the reaction CH3NN* → CH2NN* + H* on Pt(111) by harmonic transition-state theory on optB88-vdW//rev-vdW-DF2 (remark: the same calculation in rev-vdW-DF2 missed its lab check on barriers) → base-10 logarithm of the forward reaction rate constant in s⁻¹ at 200 °C 1.4, base-10 logarithm of the forward reaction rate constant in s⁻¹ at 300 °C 3.3, base-10 logarithm of the forward reaction rate constant in s⁻¹ at 400 °C 4.6, log10(k_rev/s⁻¹) at 300 °C, per site at unit coverages 4.2
dissociation of adsorbed cyclo[CH2CH2CH2CH2CHCH] into cyclo[CH2CH2CH2CHCHCH]* and H* on Ir(100) by harmonic transition-state theory on optB88-vdW//rev-vdW-DF2 (remark: the same calculation in rev-vdW-DF2 missed its lab check on barriers) → base-10 logarithm of the forward reaction rate constant in s⁻¹ at 200 °C 10.1, base-10 logarithm of the forward reaction rate constant in s⁻¹ at 300 °C 10.6, base-10 logarithm of the forward reaction rate constant in s⁻¹ at 400 °C 10.9, log10(k_rev/s⁻¹) at 300 °C, per site at unit coverages 5.6, log10 of the reactive sticking coefficient at 300 °C 0.0
reaction Ru(Me-amd)2(CO)2* → Ru(Me-amd)2(CO)* + CO* on Ru(0001) precovered with 7.5 O per nm², 1.59 nm² cell, Me-amd: N,N'-dimethylacetamidinate by harmonic transition-state theory on r²SCAN+rVV10//rev-vdW-DF2 (remark: the same calculation in rev-vdW-DF2 missed its lab check on clean surfaces' barriers; the barrier may be far too high, as the path may not begin at the reactant's lowest pose; may be too fast, as any rise to the separated fragments isn't counted) → base-10 logarithm of the forward reaction rate constant in s⁻¹ at 200 °C 4.9, base-10 logarithm of the forward reaction rate constant in s⁻¹ at 300 °C 6.4, base-10 logarithm of the forward reaction rate constant in s⁻¹ at 400 °C 7.4, base-10 logarithm of the reaction probability per incident gas molecule at 300 °C, if not blocked by the layer 0.0
Cl loss from Si2Cl6* to give SiCl2SiCl3* and Cl* on the Si-terminated (10-12) facet of TaSi2 already carrying 5.2 I adatoms per nm², 1.53 nm² surface supercell by harmonic transition-state theory on RPBE//rev-vdW-DF2 (remark: the saddle has no imaginary mode on a rigid slab; may be too fast, as any rise to the separated fragments isn't counted; the reactant is unbound in this method, so this means little) → base-10 logarithm of the forward reaction rate constant in s⁻¹ at 200 °C -14.1, base-10 logarithm of the forward reaction rate constant in s⁻¹ at 300 °C -9.7, base-10 logarithm of the forward reaction rate constant in s⁻¹ at 400 °C -6.5
reaction Al(N(CH3)2)(Me-amd)* → Al(N(CH3)2)* + Me-amd* on Al/Cu-terminated θ-CuAl2(101), Me-amd: N,N'-dimethylacetamidinate by harmonic transition-state theory on optB88-vdW//rev-vdW-DF2 (remark: the same calculation in rev-vdW-DF2 missed its lab check on barriers; the saddle has no imaginary mode on a rigid slab) → base-10 logarithm of the forward reaction rate constant in s⁻¹ at 200 °C 0.0, base-10 logarithm of the forward reaction rate constant in s⁻¹ at 300 °C 1.9, base-10 logarithm of the forward reaction rate constant in s⁻¹ at 400 °C 3.2, log10(k_rev/s⁻¹) at 300 °C, per site at unit coverages 7.6
reaction Si2H6* + F* → SiH3SiH2* + HF* on Si-terminated IrSi(011) (axes b < a < c) precovered with 5.1 F per nm², 1.57 nm² surface supercell by harmonic transition-state theory on RPBE//rev-vdW-DF2 (remark: an adsorbed state may be short-lived; it may split as it lands; the surface itself rearranges; the layer rearranges into a higher form than its reference, and a lower one may exist; the barrier may be too high, as the path starts above the reactants' lowest state; the saddle has no imaginary mode on a rigid slab; DFT didn't follow the whole path) → log10 of the site-normalized forward rate constant in s⁻¹ at unit coverages, 200 °C 2.4, log10 of the site-normalized forward rate constant in s⁻¹ at unit coverages, 300 °C 4.2, log10 of the site-normalized forward rate constant in s⁻¹ at unit coverages, 400 °C 5.4
splitting of adsorbed SiCl2N(CH3)2 into adsorbed SiClN(CH3)2 and one chlorine adatom on the silicon-terminated (210) face of HfSi (axis lengths b < c < a) by harmonic transition-state theory on r²SCAN+rVV10//rev-vdW-DF2 (remark: the same calculation in rev-vdW-DF2 missed its lab check on barriers) → base-10 logarithm of the forward reaction rate constant in s⁻¹ at 200 °C 12.3, base-10 logarithm of the forward reaction rate constant in s⁻¹ at 300 °C 12.4, base-10 logarithm of the forward reaction rate constant in s⁻¹ at 400 °C 12.4, log10(k_rev/s⁻¹) at 300 °C, per site at unit coverages 8.2
the reaction CCCHC(C)O* → CHCC* + CCO* on Al/Cu-terminated η2-CuAl(001) (axes b < c < a) by harmonic transition-state theory on RPBE//rev-vdW-DF2 (remark: the surface itself rearranges; a much lower path may exist) → base-10 logarithm of the forward reaction rate constant in s⁻¹ at 200 °C 2.5, base-10 logarithm of the forward reaction rate constant in s⁻¹ at 300 °C 4.5, base-10 logarithm of the forward reaction rate constant in s⁻¹ at 400 °C 6.0
RhF6* dissociation to RhF5* + F* on CO/Rh(111) with 7.9 CO species/nm², 1.01 nm² surface supercell by harmonic transition-state theory on optB88-vdW//rev-vdW-DF2 (remark: the same calculation in rev-vdW-DF2 missed its lab check on clean surfaces' barriers; may be too fast, as any rise to the separated fragments isn't counted) → base-10 logarithm of the forward reaction rate constant in s⁻¹ at 200 °C 5.6, base-10 logarithm of the forward reaction rate constant in s⁻¹ at 300 °C 6.9, base-10 logarithm of the forward reaction rate constant in s⁻¹ at 400 °C 7.9
reaction Mo((CH3)3CN)2(N(CH3)2)2* → Mo((CH3)3CN)2(CH3NCH2)(N(CH3)2)* + H* on Si-terminated Mo3Si(110) by harmonic transition-state theory on RPBE//rev-vdW-DF2 (remark: the reactant is unbound in this method, so this means little) → base-10 logarithm of the forward reaction rate constant in s⁻¹ at 200 °C 7.3, base-10 logarithm of the forward reaction rate constant in s⁻¹ at 300 °C 8.3, base-10 logarithm of the forward reaction rate constant in s⁻¹ at 400 °C 9.1
Al(CH3)Cl2* → Al(CH3)Cl* + Cl* over the clean Al-terminated D023-ZrAl3(110) surface by harmonic transition-state theory on rev-vdW-DF2 (remark: this method missed its lab check on barriers) → base-10 logarithm of the forward reaction rate constant in s⁻¹ at 200 °C 11.5, base-10 logarithm of the forward reaction rate constant in s⁻¹ at 300 °C 11.7, base-10 logarithm of the forward reaction rate constant in s⁻¹ at 400 °C 11.9, log10(k_rev/s⁻¹) at 300 °C, per site at unit coverages 11.4, log10 of the reactive sticking coefficient at 300 °C 0.0
Nb(CH3)3Cl2* → Nb(CH3)3Cl* + Cl* on Si-terminated NbSi2(10-12) with 13.7 Si/nm² preadsorbed, 1.53 nm² surface supercell by harmonic transition-state theory on optB88-vdW//rev-vdW-DF2 (remark: the same calculation in rev-vdW-DF2 missed its lab check on clean surfaces' barriers; an adsorbed state may be short-lived; a ligand has nearly left the adsorbed molecule; the layer has a lower arrangement that the search missed; the barrier may be too high, as the path starts above the reactants' lowest state; may be too fast, as any rise to the separated fragments isn't counted) → base-10 logarithm of the forward reaction rate constant in s⁻¹ at 200 °C 2.8, base-10 logarithm of the forward reaction rate constant in s⁻¹ at 300 °C 4.3, base-10 logarithm of the forward reaction rate constant in s⁻¹ at 400 °C 5.4